Computed values

Q: What does r²SCAN+rVV10 give for PuPa2Cs2Te6 (C2/m)?
A: The site-projected magnetic moment of Pa is 1.21 μ_B and the site-projected magnetic moment of Pu is 5.26 μ_B.

Task: estimate the r²SCAN result for NiY6S4 (Cmcm).
Answer: site-projected magnetic moment of Ni 0.07 μ_B